First-principles data

| crystal | symmetry | system | functional | electron work function [eV] |
|---|---|---|---|---|
| HfNb$_5$C$_6$ | C2/m | (131) surface plane | r²SCAN | 3.50 |
| Ti$_2$ReAl | Fm$\bar{3}$m | (210) surface plane | GGA-PBEsol | 4.01 |
| Pt$_2$Ga | Fm$\bar{3}$m | (110) surface plane | r²SCAN | 5.12 |
| TiNiPd | P4/nmm | (001) surface, no spin | r²SCAN | 4.52 |
| Ti5Si3N | P63/mcm | (11-22) surface | r²SCAN | 3.80 |
| TiTa4Re4Os | R-3m | (10-10) surface | r²SCAN | 4.11 |
| PdPtSe$_2$ | P4$_2$/m | (001) surface plane | r2SCAN+rVV10 | 5.16 |
| Y$_3$Ni$_3$Ir | R$\bar{3}$ | (14$\bar{5}$0) surface plane, no spin | r²SCAN | 3.52 |